Calculated properties

r2SCAN meta-GGA predicts that tetragonal Hf5Te4(101) [I4/m, No. 87] (t_film = 10.5 Å) has a surface energy γ of 1.2 J m⁻².